First-principles data

LDA on r2SCAN+rVV10 geometries gives a shorted metal-ferroelectric-metal structure of Pca2_1 Hf$_{0.5}$Zr$_{0.5}$O$_2$(001) with Ti-terminated TiN(111) as top and bottom electrodes (8 cation planes thick, ordered alloy, rock-salt TiN strained to fit the film, abrupt single-domain model, polarization counted from cubic fluorite, with Ta in place of all the outermost cations and 1/2 O added for each outermost cation at its top interface, polarized away from the top interface) (remark: not checked against measurements; the film became distorted at an interface) an out-of-plane electric field in the film (negative if it opposes the polarization) of -4.9 MV/cm.

DD-PBE0 on r2SCAN geometries gives an extra Ir atom in hydrogenated amorphous carbon (a-C:H) with 36% H (Fermi level at mid-gap) (remark: not checked against measurements; the glass is a bond-switching model; charge or spin leaves the guest in some cells) a most stable charge state of 0.00 e.

DFT (PBEsol) predicts that the band of the bend of OH bonded to Si (mixed with the Si-O stretch of OH bonded to Si; the lower in wavenumber of 2 such; 3 modes per cell) at the reacting site before the step O-MoOCl3* + H → O-MoOCl2* + HCl (earlier: MoOCl4 binds at O-H and loses Cl as HCl) on α-cristobalite SiO2(101) with 4.9 single silanols per nm² (1.6 nm² cell) (remark: not checked against measurements) has an infrared intensity (per cell, field normal to the surface) of 100 km/mol.

rev-vdW-DF2//r2SCAN+rVV10 gives the etch reaction LaCl3(s) + DME(g) → LaCl3(DME)(g) (DME = 1,2-dimethoxyethane) of bulk LaCl$_3$ crystal [P63/m] (remark: only r2SCAN+rVV10 has a lab check's verdict) an overall reaction energy per atom removed of 1.46 eV.

r2SCAN with a full core hole gives an O atom (neighbours Zn at 1.87 Å (which has 3 O), Zn at 2.02 Å (4 O), Zn at 2.08 Å (4 O), In at 2.26 Å (5 O); 1.49 Å from the defect) at an O vacancy (charge +2; the missing O was bonded to 1 In and 3 Zn; nearest metals Zn at 2.1 Å, Zn at 2.1 Å, In at 2.5 Å, Zn at 2.8 Å and In at 3.3 Å) in amorphous In-Zn mixed oxide with a molar In-to-Zn ratio of 1:3 (remark: such values missed their lab check; a learned potential made the glass) a shift of the onset of the O K-edge absorption (relative to the same atom without the defect) of 0.38 eV and a shift of the centroid of the O K-edge absorption (relative to the same atom without the defect) of 0.20 eV.

harmonic transition-state theory on optB88-vdW//rev-vdW-DF2 gives CH$_2$C(C)C(C)CH$_2$* → CH$_2$C(C)CC* + CH$_2$* on Al/Ru-terminated RuAl(110) (remark: the same calculation in rev-vdW-DF2 missed its lab check on barriers) a log10 of the forward rate constant in s⁻¹ (200 °C) of -0.7, a log10 of the forward rate constant in s⁻¹ (300 °C) of 1.8, a log10 of the forward rate constant in s⁻¹ (400 °C) of 3.5 and a log10 of the backward rate constant in s⁻¹ (300 °C, per site at unit coverages) of 4.7.

rev-vdW-DF2//r2SCAN+rVV10 gives GaMe3 adsorbed on bare 4H-SiC(11-20) (coverage 0.93 per nm², reacted: split into GaC2H6 (on C) and CH3 (on Si), 1 Ga-C bond opened) (remark: the same calculation in r2SCAN+rVV10 missed its lab check; other products may be lower) a reactive adsorption energy from the gas (negative if exothermic) of -3.11 eV.

r2SCAN meta-GGA gives an O atom (bonded to 3 Ga; 3.95 Å from the defect) at interstitial H (charge +1; as a hydroxyl; nearest metals Ga at 2.6 Å, Ga at 2.6 Å, Ga at 2.7 Å, Ga at 3.1 Å and In at 3.3 Å) in amorphous In-Ga oxide (In:Ga = 1:2) (remark: not checked against measurements; a learned potential made the glass; includes a lasting rearrangement of the glass; without the cell's charged background, about 0.2 eV higher per unit of positive charge; with the core hole its sign may differ) an initial-state O 1s binding-energy shift (relative to its element's mean in the defect-free film) of 0.33 eV and an initial-state O 1s binding-energy shift (relative to the same atom without the defect) of 0.12 eV.

r2SCAN ΔSCF on HSE06 geometries predicts that an O atom (bonded to 2 Al at 1.70 to 1.72 Å with an angle of 145°; 2.6 Å from the defect's centre; 1.8 Å into the amorphous Al2O3 from the interface) at an O vacancy (charge 0; 0.6 Å into the amorphous In3GaZn2O8 from the interface) in a stack of amorphous In$_3$GaZn$_2$O$_8$ with an amorphous Al$_2$O$_3$ overlayer (remark: atoms' shifts narrowly missed their lab check; one small model of the interface) has a core-level O 1s binding-energy shift (relative to the mean line inside the amorphous Al2O3 without the defect) of -1.11 eV.

HSE06 hybrid DFT gives the point defect $\mathrm{Ru_{i}}$ in GaAs (total spin moment of 0 μB in the +2 charge state and 1 μB in the +1 charge state) (remark: from an extrapolated curve; such barriers missed their lab check, and real ones can be far lower) a classical capture barrier from the configuration-coordinate curves (electron capture at charge +2) of 1.54 eV.

r2SCAN+rVV10//rev-vdW-DF2 predicts that the reaction Ti(N(CH3)2)2Cl2* → Ti(N(CH3)2)Cl2* + N(CH3)2* on Si-terminated C54-TiSi2(111) precovered with 17.6 Ti per nm² (1.36 nm² cell) (remark: the same calculation in rev-vdW-DF2 missed its lab check on clean surfaces' barriers; the program warned about an electronic state; an adsorbed state may be short-lived; it may split as it lands) has an activation barrier from the adsorbed reactant of 0.27 eV.

r2SCAN meta-GGA gives the Mg-N pair (Mg on Mo's site and interstitial N) in Mo [Im-3m] (108-site supercell, 3.51 Å apart, sharing 2 host neighbours, N beside 6 Mo) a shortest N-Mo distance of 1.94 Å.

HSE06 on r2SCAN geometries predicts that an extra Rh atom in amorphous SiO2 with one OH group to six Si (mean over cells' lowest sites) (remark: not checked against measurements; the glass is a bond-switching model) has a transition level above valence band (+2/+1) of 1.86 eV, a transition level above valence band (+1/0) of 4.36 eV and a transition level above valence band (0/-1) of 5.45 eV.

transition-state theory with Eckart tunneling on ωB97M-V//ωB97X-D3(BJ) gives the bimolecular gas-phase addition step HCOOH + WO$_2$Cl$_2$ → WO(HCOO)(OH)Cl$_2$ (remark: not checked against measurements; part of the path wasn't followed, so the barrier may be higher; overstated, as the saddle lies below the reactants; may be far slower at low pressure) a log10 of the rate constant in cm³ molecule⁻¹ s⁻¹ (100 °C, high-pressure limit) of -11.4, a log10 of the rate constant in cm³ molecule⁻¹ s⁻¹ (200 °C, high-pressure limit) of -12.2, a log10 of the rate constant in cm³ molecule⁻¹ s⁻¹ (300 °C, high-pressure limit) of -12.7 and a log10 of the rate constant in cm³ molecule⁻¹ s⁻¹ (400 °C, high-pressure limit) of -13.1.

r2SCAN+rVV10 on rescaled r2SCAN geometries predicts that the point defect $\mathrm{Ar_{i}}$ in Ni$_2$Al$_3$ [P$\bar{3}$m1] (most stable site, Ar next to 4 Al and 1 Ni, host Al/Ni displaced off the lattice sites, Ar taken from Ar gas) (remark: not checked against measurements) has a solution energy (without zero-point energy) of 6.60 eV and a solution energy (with zero-point energy from r2SCAN) of 6.65 eV.

HSE06 ΔSCF on r2SCAN+rVV10 geometries gives a C atom (in a molecule with no bond to the surface; bonded to 3 H and Si; one of 6 alike) of intact adsorbed SiMe3(NHSiMe3) on amorphous HfO$_2$ surface at a coverage of 6.7 OH per nm² (adsorbed at an areal density of 0.84/nm²) (remark: its lab check passed, but had no case like this; one small patch, and a learned potential made the glass) a core-level C 1s binding energy (from the vacuum level of the adsorbate-free surface, calibrated to one measured line) of 288.80 eV.

optB88-vdW on rev-vdW-DF2 geometries predicts that an ordered monolayer of the carboxylic acid C13H23F3O2 (R-COOH → RCOO* + ½ H2, R = 12,12,12-trifluorododecyl) on bare Ta(110) (3.72 molecules per nm², 2 per cell) (remark: not checked against measurements; noisy by about 0.05 eV) has a work function of the uncoated surface of 4.99 eV.

r2SCAN (VASP) predicts that C solute atom at an B lattice site, coherent TB on (111), in BP [F$\bar{4}$3m] (ortho-twin, in the +1 charge state) has a Bader charge of C (on the site nearest the fault plane) of -1.3 e, a shortest C-P distance (on the site nearest the fault plane) of 1.927 Å, a displacement of C off its site (on the site nearest the fault plane) of 0.00 Å, a Bader charge of C (far from the fault) of -1.4 e, a shortest C-P distance (far from the fault) of 1.928 Å and a displacement of C off its site (far from the fault) of 0.00 Å.

DFT (PBEsol) gives the band of the umbrella of CH3 bonded to N (mixed with the antisymmetric deformation of CH3 bonded to N; 2 modes per cell) at the reacting site after the step SiMe3(NMe2) → SiMe3* + NMe2* on (2×1)-O on W(110), 0.5 ML, threefold hollow adsorption (1.1 nm² per periodic cell) (remark: not checked against measurements; the product may have lower forms) an infrared intensity (per cell, field normal to the surface) of 0.2 km/mol.

r2SCAN+rVV10//rev-vdW-DF2 predicts that the reaction Cu(hfac)(cod)* → Cu(hfac)* + cod* on Al-terminated θ-CuAl2(001) precovered with 21.9 Cu per nm² (1.83 nm² cell, cod: 1,5-cyclooctadiene, hfac: hexafluoroacetylacetonate) (remark: the same calculation in rev-vdW-DF2 missed its lab check on clean surfaces' barriers; the barrier may be far too high, as the path may not begin at the reactant's lowest pose; counts from the reactant's rearranged layer; the top may be too high, as its layer is in a higher form than the reactant's; the layer is metastable; only an estimate, as no saddle converged; it binds differently on the clean surface) has an energy of the transition state less that on the clean surface, both relative to the gas of -0.11 eV.

RPBE on rescaled r2SCAN geometries predicts that a free-standing 0.42 nm thick (110) film of Al3Zr [I4/mmm] (D023 structure, 3 atomic layers, both faces Al-terminated, 300 K, current along [1-10]) (remark: not checked against measurements; partly reconstructed from the ideal cut) has a ballistic conductance per width (Fermi level shifted by -0.2 eV) of 3.94 G₀/nm, a ballistic conductance per width (Fermi level shifted by -0.1 eV) of 3.57 G₀/nm, a ballistic conductance per width (Fermi level shifted by +0.1 eV) of 2.54 G₀/nm and a ballistic conductance per width (Fermi level shifted by +0.2 eV) of 2.71 G₀/nm.

HSE06 on r2SCAN+rVV10 geometries gives cubic zinc blende Al$_{0.67}$Sc$_{0.33}$N with As replacing 8.33% of the anions (zero stress, one Al$_{32}$Sc$_{16}$N$_{44}$As$_4$ special quasirandom structure (SQS)) (remark: not checked against measurements) an energy relative to the wurtzite phase of 103.7 meV per formula unit.

binary-encounter-Bethe (BEB) theory on G0W0 levels//ωB97X-D3(BJ) predicts that gaseous Cu(NH2)2 (name: diamidocopper) (remark: not checked against measurements) has a total electron-impact ionization cross section at 70 eV of 9.50 Å², a total electron-impact ionization cross section at 100 eV of 9.64 Å², a total electron-impact ionization cross section at 200 eV of 8.44 Å², a total electron-impact ionization cross section at 500 eV of 5.56 Å² and a total electron-impact ionization cross section at 1000 eV of 3.58 Å².

r2SCAN ΔSCF on HSE06 geometries gives a Ga atom (bonded to 1 F at 1.84 Å and 3 N at 1.92 to 1.94 Å; bonded to the added F; 1.0 Å into the GaN from the interface at the Ga face (0001) of GaN) at a Ga dangling bond (backed by three N) with added F (charge 0; 0.2 Å into the GaN from the interface at the Ga face (0001) of GaN) in a stack of Al2SiO5 on GaN(0001) (remark: atoms' shifts narrowly missed their lab check; one small model of the interface) a core-level Ga 2p binding-energy shift (relative to the same atom without the defect) of 0.72 eV.